Simulation summary

theta-Al2O3 (C2/m), vacancy of Al next to interstitial H, charge -1, spin 1/2, on the Al site with 4 O at a mean 1.77 Å, about Cs symmetry, nucleus: O with 4 Al at 1.80 to 2.02 Å, 2.61 Å from the atom with the most spin, mean of 2 alike / r2SCAN on HSE06 geometries / quadrupole coupling eQVzz/h of ¹⁷O: -0.92 MHz / net spin on the atom (in its Voronoi cell): 0.035 electrons